At the r2SCAN level, a Ga atom (bonded to 4 O; 2.65 Å from the defect) at interstitial H (charge -1; as a hydroxyl; nearest metals Ga at 2.3 Å, Ga at 2.5 Å, Ga at 2.5 Å, Ga at 2.6 Å and In at 3.0 Å) in amorphous In-Ga oxide (In:Ga = 1:2) (remark: not checked against measurements; a learned potential made the glass; metals trap two of the electrons, and in HSE06 such forms are almost never as stable as charge +1; includes a lasting rearrangement of the glass; without the cell's charged background, about 0.2 eV higher per unit of positive charge; with the core hole its sign may differ) shows an initial-state contribution to the Ga 1s binding energy shift from the average over Ga atoms in the defect-free film of -0.01 eV and a change in the atom's initial-state Ga 1s binding energy on introducing the defect of 0.10 eV.

According to PBEsol, the band of the O-H stretch of weakly hydrogen-bonded OH bonded to Si (the lower in wavenumber of 2 such; one mode per cell) at the reacting site before the step Sn-O-H* + HfCl4 → Sn-O-HfCl3* + HCl (earlier: SnCl4 binds at O-H and loses Cl as HCl, then H2O replaces the grafted group's Cl with OH, releasing HCl (three times)) on low-cristobalite SiO₂(101) (single-silanol coverage: 4.9 nm⁻²) (in-plane cell area of 1.6 nm²) (remark: not checked against measurements; rough, from few k-points) has an IR intensity per cell summed over both in-plane directions of 540 km/mol.

At the r2SCAN ΔSCF level, an In atom (with a share of the trapped electrons; neighbours O at 2.10, 2.13, 2.15 and 2.26 Å; nearest metal In at 2.67 Å; 4.56 Å from the defect) at interstitial H (charge -1; as a hydroxyl; nearest metals In at 2.6 Å, Zn at 2.6 Å, In at 2.6 Å, In at 2.9 Å and Zn at 2.9 Å) in indium zinc oxide (amorphous, 1 In per 1 Zn) (remark: not checked against measurements; a learned potential made the glass; metals trap two of the electrons, and in HSE06 such forms are almost never as stable as charge +1; includes a lasting rearrangement of the glass; without the cell's charged background, about 0.2 eV higher per unit of positive charge) shows an E_B(In 3d) − ⟨E_B(In 3d, defect-free film)⟩ of -0.31 eV.

At the optB86b-vdW on r2SCAN geometries level, a silicon-for-osmium substitution (Si_Os) in AlOs (Pm3̄m, No. 221) (remark: not checked against measurements) shows a heat of solution of silicon (references: bulk Si and bulk Os) of 0.72 eV.